Calculated properties

Task: estimate the r2SCAN result for Bi on Hf's site in monoclinic HfO2 in P21/c (net spin 1 μB at charge 0 and 0 μB at charge -1) (remark: one charge is never the lowest (negative U); the host also self-traps holes; such energies were too low in their lab check).
Answer: vertical emission energy if radiative (hole capture at charge -1) 0.55 eV and vertical photoionization energy (hole release from charge 0) 2.17 eV